DFT results

TiO₂ in P4₂/nmc
functional: LDA+U
me*: 0.84 m_0
measured: TiO2 (anatase, I41/amd): electron mass 1 m_e (approximate)

ordered Cd₀.₅Hg₀.₅S in P-4m2
functional: GGA-PBEsol
remark: doubtful: the gap is so narrow that the bands may be inverted
me*: 0.03 m_0